Calculated properties

Formula, Space group, Method, Remark, Enthalpy of mixing ΔH_mix from the R-3m end members Ba4N2FBr and Sr4N2FBr [meV atom⁻¹]
Ba3SrN2FBr, Pm, WC, doubtful: it includes the strain energy of another functional's geometry, 8.941